formula	space group	functional	result
Cs2NiBrCl5	I4mm	PET-OMat-S (machine-learned potential)	E_form -1.34 eV per atom
Al₂PSb	#26	PET-MAD-S 1.6 (machine-learned potential)	V/N 24.7 Å3/atom